Compound & Symmetry & Functional & Re(ε) at 633 nm & Imaginary part of the dielectric function at 633 nm \\
\hline
Rh-Cu compound RhCu3 & Pm-3m, no. 221 & r2SCAN & -9.3 & 18 \\
NdOs2 & P63/mmc & r2SCAN & -4.6 & 35 \\
La-Pd-Pt-Al compound LaPdPtAl & R3m, no. 160 & r2SCAN & -5.7 & 13 \\
V-Ni-Ru compound VNi2Ru & I-4m2, no. 119 & r2SCAN & 5.1 & 45 \\
GdYAgIn & F-43m & r2SCAN & 1.5 & 15 \\
Ag-Zn-Ga compound AgZn6Ga5 & Pmmm, no. 47 & r2SCAN & -28 & 32 \\
Hg2ZnO3 & Cmc21 & r2SCAN & 4.6 & 3.1 \\
SrPd3B & Pm-3m & r2SCAN & 3.6 & 21 \\
Ca5Ag4Al & P4/mmm & r2SCAN & -7.5 & 7.6 \\
Pd3Zn2Al & P-3m1 & r2SCAN & -8.4 & 4.3 \\
Y-Cu-Ga-Al compound YCu2GaAl & Imm2, no. 44 & r2SCAN & -6.8 & 8.5 \\
Ca4YSe5 & I4/m & r²SCAN+rVV10 & 3.2 & 0.32 \\
Ni3Te2 (nickel telluride) & Ibam, no. 72 & r2SCAN & -6.0 & 16 \\
La-Pt-In compound LaPt2In5 & Immm, no. 71 & r2SCAN & -4.8 & 28 \\
Ba-Ag-Al compound BaAgAl & P2_1/c, no. 14 & r2SCAN & -3.9 & 14 \\
AgIn3As2Te2 & P-4m2, no. 115 & r²SCAN+rVV10 & 14 & 5.3 \\
Ba-Ni-Rh compound BaNi2Rh & Pmmn, no. 59 & r2SCAN & -2.1 & 14 \\
CaZr4N5 & Immm & r2SCAN & -6.5 & 2.2 \\
Ir-Ti-Sn compound Ir2TiSn & I4/mmm, no. 139 & r2SCAN & 19 & 21 \\
La-Mg-Ag compound La5Mg4Ag4 & I4/m, no. 87 & r2SCAN & -9.1 & 17 \\
Ti2CrCo & Fm-3m & r2SCAN & -4.0 & 19 \\
AgCo5S8 (silver cobalt sulfide) & F-43m, no. 216 & r2SCAN & 9.6 & 13 \\
Rh-Zn compound Rh4Zn & I4/m, no. 87 & r2SCAN & -27 & 38 \\
Zr-Zn compound Zr5Zn2 & C2/c, no. 15 & r2SCAN & -0.82 & 27 \\